Calculated properties

Crystal  Symmetry  System  Method  Remark  Result
OsGaO4  P21/c  -0.5% biaxial strain in the (100) plane  PBEsol  -  density of electronic states g(E) within roughly 0.4 eV on either side of the Fermi level 0.556 states/eV per atom; elastic strain energy 0.794 meV/atom; average of the two in-plane principal stresses (tension taken as positive) -2.094 GPa
trigonal Co₈Nb₃Ti  P3m1  -  r2SCAN  doubtful: it includes the strain energy of another functional's geometry  ΔEf -0.1 eV per atom
triclinic C₄H₆Cl₁₀Si₄  P1̄  at 8 GPa  HSE06+D3(BJ)  -  theoretical minimum direct energy gap 6.111 eV; reciprocal of the direction-averaged inverse hole effective mass 1.551 m_0
cubic Ru₃HfC  Pm3̄m  -0.8% biaxial strain in the (110) plane  PBEsol  -  density of electronic states g(E) within roughly 0.2 eV on either side of the Fermi level 0.277 states/eV per atom; elastic strain energy 3.216 meV/atom; average of the two in-plane principal stresses (tension taken as positive) -4.788 GPa
Cu4I3Cl  P-43m  -  r2SCAN  -  atomic volume 25 A^3/atom
hexagonal Ti₅Ge₃O  P6₃/mcm  -  r2SCAN  -  unit-cell edge length a 7.504 Å; cell parameter along the c axis 5.220 Å; mass density 6.173 g/cm³; mean nearest-neighbor separation 2.434 Å
trigonal ordered Pb₂SnSe₂.₅Te₀.₅  P3m1  -  LDA  -  ΔEf -0.5 eV per atom
Rh4Co5  I4/mmm  -  r2SCAN  -  density of electronic states g(E) within roughly 0.2 eV on either side of the Fermi level 0.953 states/eV per atom; spin polarization near the Fermi level -47.30 %; largest single-site spin moment (m_max) 2.099 μB